DFT results

1. Ga4MgSr (P-6m2): DFT-HSE06 density of states within about 0.2 eV of the Fermi energy 0.222 states/eV per atom
2. Cd3V (Pm-3m): r2SCAN+SOC density of states within about 0.2 eV of the Fermi energy 0.676 states/eV per atom, largest on-site spin moment 2.709 μB, highest atom-resolved orbital moment mL in absolute value 0.073 μB
3. In3LaMg4 (P4/mmm): optB86b-vdW density of states within about 0.2 eV of the Fermi energy 0.390 states/eV per atom
4. Al5Cu3NiIr (Cm): vdW-DF-C09 density of states within about 0.2 eV of the Fermi energy 0.311 states/eV per atom
5. PdFe4Mn5 (P4/mmm): PBEsol+SOC density of states within about 0.2 eV of the Fermi energy 1.096 states/eV per atom, largest on-site spin moment 3.066 μB, highest atom-resolved orbital moment mL in absolute value 0.036 μB
6. Zr6Sc2SO (Fm-3m): DFT-r2SCAN density of states within about 0.2 eV of the Fermi energy 0.497 states/eV per atom
7. CuAl2-type Mo2B, -3% isotropic strain within the (100) plane: DFT-r2SCAN (remark: doubtful: the k-mesh, or the interpolation on it, may be too coarse) density of states within about 0.2 eV of the Fermi energy 0.637 states/eV per atom
8. In4AgPt2 (R-3m), in the unit cell of Ni2AgIn4: DFT-r2SCAN density of states within about 0.2 eV of the Fermi energy 0.383 states/eV per atom, G_VRH 17.98 GPa, polycrystalline Young's modulus (Hill) 51.82 GPa, c11 150.3 GPa, c12 142.9 GPa, c13 132.7 GPa
9. MnP-type WP, +5.4% shear deformation between [001] and [100]: DFT-r2SCAN density of states within about 0.2 eV of the Fermi energy 0.373 states/eV per atom, energy difference ΔE with respect to the unstrained lattice 23.91 meV per atom, tangential stress 9.544 GPa
10. NiCo2Lu (P4/mmm): WC density of states within about 0.2 eV of the Fermi energy 1.127 states/eV per atom, mean magnitude of the group velocity on the Fermi surface 2.313 10⁵ m/s, degree of spin polarisation around EF -83.16 %, largest on-site spin moment 1.280 μB
11. V2TaHfO6 (R3), at 20 GPa: DFT-r2SCAN density of states within about 0.2 eV of the Fermi energy 0.303 states/eV per atom, degree of spin polarisation around EF 94.39 %, largest on-site spin moment 2.277 μB
12. Co2PtSc (P4/mmm): r2SCAN-L density of states within about 0.2 eV of the Fermi energy 0.660 states/eV per atom, mean magnitude of the group velocity on the Fermi surface 2.900 10⁵ m/s, degree of spin polarisation around EF -79.76 %, largest on-site spin moment 1.538 μB
13. rhombohedral As: rVV10 density of states within about 0.2 eV of the Fermi energy 0.120 states/eV per atom
14. Al3IrFe2 (P4/mmm): PBEsol+SOC density of states within about 0.2 eV of the Fermi energy 0.671 states/eV per atom, largest on-site spin moment 0.625 μB, highest atom-resolved orbital moment mL in absolute value 0.041 μB
15. CoMn4Hf5 (P4/mmm), in the unit cell of Hf5Ru4Co: BLYP density of states within about 0.2 eV of the Fermi energy 1.037 states/eV per atom, degree of spin polarisation around EF -52.67 %, largest on-site spin moment 0.906 μB
16. USb2 (P4/nmm): DFT-PBEsol (remark: not the ground state) density of states within about 0.2 eV of the Fermi energy 2.628 states/eV per atom, degree of spin polarisation around EF 82.69 %, G_VRH 37.60 GPa, polycrystalline Young's modulus (Hill) 98.22 GPa, c11 129.0 GPa, c12 97.64 GPa
17. Ni7Nb (Fm-3m): DFT (LDA) density of states within about 0.2 eV of the Fermi energy 1.335 states/eV per atom, largest on-site spin moment 0.004 μB
18. half-Heusler NiMnSb (F-43m): WC density of states within about 0.2 eV of the Fermi energy 0.246 states/eV per atom, mean magnitude of the group velocity on the Fermi surface 8.109 10⁵ m/s, degree of spin polarisation around EF 94.54 %, largest on-site spin moment 3.574 μB [expt.: ordered moment = 3.85 μB (half-Heusler, for Mn, spin moment only, XMCD sum rules)]
19. HfAu2Ba2S5 (C2/m): r2SCAN+rVV10 (remark: doubtful: this method may have relaxed the cell to another structure than the given one) density of states within about 0.2 eV of the Fermi energy 0.030 states/eV per atom
20. Sn3Te4 (R-3m), in the unit cell of Pt3Te4: r2SCAN+rVV10 density of states within about 0.2 eV of the Fermi energy 0.278 states/eV per atom
21. cubic perovskite NbCaO3 (Pm-3m): r2SCAN+rVV10 density of states within about 0.2 eV of the Fermi energy 0.236 states/eV per atom
22. Ru2CuAg2 (I4/mmm): LAK density of states within about 0.2 eV of the Fermi energy 0.694 states/eV per atom
23. AgIr2LiO6 (R3), under uniaxial strain of -1% in the [11-20] direction: vdW-DF-cx density of states within about 0.2 eV of the Fermi energy 0.621 states/eV per atom
24. PbCuSc (P-62m): TASK density of states within about 0.2 eV of the Fermi energy 0.162 states/eV per atom
25. In3S4 (Cmmm), under uniaxial strain of -1% in the [010] direction: BEEF-vdW density of states within about 0.2 eV of the Fermi energy 0.146 states/eV per atom, stress along the uniaxial loading direction (positive for tension) -0.871 GPa
26. Pd3Ir2Co (R32): DFT-r2SCAN density of states within about 0.2 eV of the Fermi energy 1.146 states/eV per atom, degree of spin polarisation around EF -4.05 %, largest on-site spin moment 2.164 μB
27. Sc4AuAg2Al (R-3m), on the lattice of Sc4AuAg2In: BEEF-vdW density of states within about 0.2 eV of the Fermi energy 0.945 states/eV per atom
28. 1T-WSe2 (P-3m1): SCAN density of states within about 0.2 eV of the Fermi energy 0.412 states/eV per atom, mean magnitude of the group velocity on the Fermi surface 4.097 10⁵ m/s
29. CoIrTi4 (P4/mmm), +3.6% shear deformation between [100] and [001]: DFT-PBEsol density of states within about 0.2 eV of the Fermi energy 0.631 states/eV per atom, degree of spin polarisation around EF 1.96 %, energy difference ΔE with respect to the unstrained lattice 5.274 meV per atom, tangential stress 3.304 GPa
30. Ni4LaSb2 (R-3m): MS1 density of states within about 0.2 eV of the Fermi energy 0.691 states/eV per atom
31. GaNi2Ru (P4/mmm), in the unit cell of FeNi2Ga: PBEsol+SOC density of states within about 0.2 eV of the Fermi energy 1.245 states/eV per atom, highest atom-resolved orbital moment mL in absolute value 0.014 μB
32. PdCu3Ca2Ge2P2 (C2), +1.6% isotropic strain within the (001) plane: BEEF-vdW density of states within about 0.2 eV of the Fermi energy 0.263 states/eV per atom